At the PBE level, a (100)-oriented surface of Y₂AlSi₂ in Immm, no. 71 (t_film = 4.1 Å) (remark: doubtful) shows a density of electronic states g(E) within roughly 0.2 eV on either side of the Fermi level of 0.475 states/eV per atom.
At the PW91 level, a (100)-oriented surface of MnP-type PdSi (t_film = 5.6 Å) shows a density of electronic states g(E) within roughly 0.2 eV on either side of the Fermi level of 0.493 states/eV per atom.
According to PBEsol, a (100)-oriented surface of tetragonal perovskite BaPbO₃ (t_film = 9.0 Å) has a surface energy γ of 0.81 J/m^2.
At the PBE level, a (100)-oriented surface of MgSiO₃ in C2/m, no. 12 (t_film = 12.6 Å) shows a surface energy γ of 0.12 J/m^2.
According to PBE, Te_Sb (next to 1 Al and 3 B) in AlBSb₂ in P3m1, no. 156 (substitution level 1/18) (remark: doubtful: it includes the strain energy of another functional's geometry) has a substitutional energy of 0.78 eV.
At the PBEsol level, Sr₄Li₄AlSn₃ in P3m1, no. 156 shows a ΔH_f of -0.45 eV/atom.
According to PBEsol, a (010)-oriented surface of TiPdSi₂ in P2₁/m, no. 11 (t_film = 7.0 Å) has a mean distance to the closest neighbouring atom of 2.418 Å, a distance between the top and bottom atomic planes of the slab of 5.646 Å and a shortest interatomic distance of 2.318 Å.
According to PBEsol, Y₂Sc₂AlGaN₆ in C2, no. 5 has an average electron effective mass of 0.31 m0.
At the PBE level, a neutral W vacancy in a sheet of WS2 (36-atom cell, W-rich) shows an E_form of 6.52 eV.
At the PBEsol level, a neutral Mg vacancy (next to 4 Ga and 4 K) in K2Mg3Ga3 in R3m (32-atom cell, from the pure elements) shows an E_form of -1.07 eV.
According to PBEsol, ZnGeFe₄O₈ in F4̄3m, no. 216 has a net magnetization of 1.29 μB/atom.
According to r2SCAN+rVV10, Mn substituting for Mo in NbMoAl10 in R-3 (1 in 4) (remark: doubtful) has a total magnetization of the cell of 1.901 μ_B and a highest spin magnetic moment among all atomic sites of 2.816 μ_B.
At the PBE level, a film, in (100) orientation, of TiAl₃ (around 10 angstroms thick, outermost aluminum swapped out for silver) shows a calculated band gap E_g of 0.00 eV.
According to r2SCAN+rVV10, MnS in R3̄m, no. 166 has a highest spin magnetic moment among all atomic sites of 4.271 μ_B. In experiments on MnS (α, Fm-3m), the ordered moment is 5 μB (for Mn, 4.2 K).
According to PBEsol, TiZr₂SnS₈ in C2/m, no. 12 has a volumetric mass density of 3.801 g/cc, a mean distance to the closest neighbouring atom of 2.486 Å, a lattice parameter a of 12.16 Å, a lattice constant b of 7.262 Å, a unit-cell parameter c of 7.154 Å and an interaxial angle β in the conventional cell of 123.1 deg.
At the PBEsol level, Zn substituting for Al in Fe3Al in Fm-3m (1 in 8) shows a lattice parameter a of 5.662 Å, an average of the 8 shortest interatomic distances from the doping site of 2.445 Å and a relative change in volume per atom of 0.119 %.
According to PBE0@PBE, a (112̄0)-oriented surface of Cd₂PI in P3m1, no. 156 (t_film = 10.9 Å) has a calculated E_g (direct) of 2.431 eV.
At the r2SCAN level, N_S (site 4 of 4) in NbMo₃S₈ in Imm2, no. 44 (N doping level: 6.25%) (remark: doubtful: the average over energy may be far from the value at the Fermi level itself, and can even change the other way) shows a density of electronic states g(E) within roughly 0.4 eV on either side of the Fermi level of 0.224 states/eV per atom.
According to PBEsol, neutral V_Se in a sheet of HfSeTe (in-plane strain ε_xx = ε_yy = +2%, 36 atoms per cell, elemental reference states) has an E_form of 3.27 eV.
According to PBEsol, a (110)-oriented surface of 3C-SiC (H-terminated 13.9 Å slab) has an IP of 5.06 eV.
According to PBEsol, a (112̄0)-oriented surface of MgMnMo₂N₄ in P3̄m1, no. 164 (t_film = 7.1 Å) (remark: doubtful) has a highest spin magnetic moment among all atomic sites of 2.603 μ_B.
At the optB88-vdW level, neutral V_Ti in ZrTiSi₄ in Amm2, no. 38 (30-site supercell) shows a density of electronic states g(E) within roughly 0.4 eV on either side of the Fermi level of 0.255 states/eV per atom.
According to r2SCAN+D3(BJ)-ATM, a (101̄0)-oriented surface of Pd₃CuSn₄ in P3̄m1, no. 164 (t_film = 3.6 Å) has an electron work function of 4.53 eV.
According to PBEsol, a (0001)-oriented surface of alpha-Co in P6₃/mmc, no. 194 (t_film = 9.9 Å) has a density of electronic states g(E) within roughly 0.2 eV on either side of the Fermi level of 0.948 states/eV per atom, a spin polarization around the Fermi energy of -67.32 % and a highest spin magnetic moment among all atomic sites of 1.698 μ_B.